DFT results

| crystal | space group | case | functional | remark | result |
|---|---|---|---|---|---|
| amorphous In2O3 | - | O atom (bonded to 4 In at 2.11 to 2.24 Å), defect-free, quenched sample 7 | HSE06 on r²SCAN geometries | such values missed their lab check; a learned potential made the glass | ¹⁷O quadrupole coupling C_Q (eQV_zz/h) -1.44 MHz |
| HF–H3PO4 mixed-etchant cleavage of the Si-O bond of Si(OH)F2-OH in aqueous solution | - | 3 further explicit waters, etchant at 1 mol/L, its parts already together, associative path | r²SCAN-D4/SMD//B3LYP-D4 | this method missed its lab check | ΔG_RC relative to isolated reactants (T = 25 °C) 11.8 kJ/mol; relative Gibbs energy of TS1 (Si-F formation, 25 °C, separated reactants taken as zero) 25.4 kJ/mol; relative free energy ΔG of the adduct IM1 at 25 °C (separated reactants taken as zero) -3.0 kJ/mol; Gibbs free energy change from the isolated reactants to the second transition state (hydrogen transfer) at 25 °C 3.9 kJ/mol; Gibbs energy ΔG of the 2nd intermediate (addition complex) relative to the infinitely separated reactants at 25 °C 7.5 kJ/mol; relative Gibbs energy of the post-reaction complex (25 °C, separated reactants as zero) 2.6 kJ/mol |
| interstitial O near the interface of SiO2 on the polar faces of 4H-SiC | - | 2.2 Å into the 4H-SiC from interface 2, the C face, (000-1), of 4H-SiC against SiO2, bonded to 3 Si at charge +2, bonded to 1 C + 2 Si at charge -2, Fermi level at the VBM of 4H-SiC, against O2 molecules | HSE | one site in one model; not checked against measurements | E^f (q = 0) -0.25 eV |
| wolfram | Im-3m | V solute substituting for W at the 71° mixed dislocation with Burgers vector 1/2⟨111⟩, Burgers vector 1/2⟨111⟩, line along ⟨111⟩, glide plane (110), one defect per 8.2 Å of line | RPBE on PBEsol geometries | the same calculation in r2SCAN missed its lab check | segregation energy to the dislocation, sign chosen so that positive means attraction 0.37 eV |